Computed values

Ta2N3F [C2/m] was studied in r2SCAN, with faces that PET-OMat relaxed and DFT didn't, where its formation energy of a 5 nm nanoparticle (slabs relaxed with an MLIP only) equals -1.579 eV per atom.